- Sc₂Ni₆Si, (100)-oriented film, about 8 Å thick (on the ordered crystal's own axes), with Co for the outermost Ni: HSE06 magnetic moment 0.5 μB/atom
- Ba₁₂AlZn₂ (I4/m): r2SCAN density of states within about 0.4 eV of the Fermi level 1.091 states/eV per atom, energy of mixing from Ba4Al and Ba4Zn in the I4/m structure -2.184 meV/atom